DFT results

RPBE//rev-vdW-DF2 gives CH3OH on the (100) surface of rhodium (remark: the same calculation in rev-vdW-DF2 missed its lab check) a binding energy to the surface (negative if bound) of -0.08 eV and a reaction energy to form it from the gases CH4, H2O and H2 of 1.21 eV.
RPBE//rev-vdW-DF2 predicts that SiH3CH3 adsorbed on Si-terminated tetragonal MoSi2(112) precovered with 8.1 Cl per nm² (1.24 nm² cell) (remark: the same calculation in rev-vdW-DF2 missed its lab check on clean surfaces; the surface itself rearranges; the layer has a lower arrangement that the search missed; may include a further rebuilding of the surface) has a binding energy to the surface (negative if bound) of 0.31 eV and an adsorption energy relative to that on the clean surface (positive = destabilized) of 0.17 eV.
r2SCAN+rVV10//rev-vdW-DF2 gives Ru(MeCp)2 adsorbed on Ru(0001) precovered with 7.5 O per nm² (surface cell area 1.59 nm²) (remark: the same calculation in rev-vdW-DF2 missed its lab check on clean surfaces) a binding energy to the surface (negative if bound) of -1.66 eV and an adsorption energy relative to that on the clean surface (positive = destabilized) of -0.02 eV.
optB88-vdW//rev-vdW-DF2 gives Ru(acac)2(CO)2 adsorbed on Al-terminated RuAl(100) precovered with 11.2 H per nm² (1.61 nm² cell, acac: acetylacetonate) (remark: the same calculation in rev-vdW-DF2 missed its lab check on clean surfaces) a binding energy to the surface (negative if bound) of -5.46 eV and an adsorption energy relative to that on the clean surface (positive = destabilized) of -0.60 eV.
RPBE-D3//r2SCAN+rVV10 predicts that Ta(NMe2)5 adsorbed on GaN(0001), with NH2 on three in four of the top Ga atoms and NH3 on the rest (non-dissociative adsorption, θ = 0.95 nm⁻²) (remark: not checked against measurements; the slab has an unscreened polarization field) has a ΔE_ads (negative means binding) of -0.78 eV.
rev-vdW-DF2 gives atomic I on Co–Si-terminated CoSi(100) in the presence of 6.0 preadsorbed I per nm² (surface cell area 1.17 nm²) (remark: this method missed its lab check on clean surfaces) a binding energy to the surface (negative if bound) of -1.41 eV and an adsorption energy relative to that on the clean surface (positive = destabilized) of 1.30 eV.
RPBE//rev-vdW-DF2 predicts that AlH3 adsorbed on Al/Cu-terminated θ-CuAl2(101) (remark: the same calculation in rev-vdW-DF2 missed its lab check) has a binding energy to the surface (negative if bound) of -1.18 eV and a reaction energy for formation from Al(s) and H2(g) of 0.12 eV.
RPBE//rev-vdW-DF2 gives Al(CH3CH(CH2)CH3)3 adsorbed on Al/Ni-terminated NiAl(110) precovered with 1.2 acac per nm² (1.64 nm² cell, acac: acetylacetonate) (remark: the same calculation in rev-vdW-DF2 missed its lab check on clean surfaces) a binding energy to the surface (negative if bound) of 1.72 eV.
rev-vdW-DF2 predicts that Ni(dmap)2 adsorbed on Ni/Si-terminated NiSi(111) precovered with 3.9 I per nm² (1.54 nm² cell, dmap: 1-dimethylamino-2-propoxide) (remark: this method missed its lab check on clean surfaces) has a binding energy to the surface (negative if bound) of -3.87 eV.
rev-vdW-DF2 gives BH3 adsorbed on Mo(110) precovered with 4.5 N(CH3)2 per nm² (1.12 nm² cell) (remark: this method missed its lab check on clean surfaces; the layer rearranges into a higher form than its reference, and a lower one may exist) a binding energy to the surface (negative if bound) of -2.33 eV and an adsorption energy relative to that on the clean surface (positive = destabilized) of 0.64 eV.
HSE06-D3//r2SCAN+rVV10 gives pyridine adsorbed on β-Si3N4(10-10) with 4.5 NH2 and 4.5 NH per nm² (non-dissociative adsorption, θ = 0.76 nm⁻²) (remark: not checked against measurements) a ΔE_ads (negative means binding) of -0.71 eV.
r2SCAN+rVV10 predicts that F2 adsorbed on α-cristobalite SiO2(101) with 4.9 F per nm² (coverage 0.61 per nm², intact) (remark: not checked against measurements) has a ΔE_ads (negative means binding) of -0.19 eV.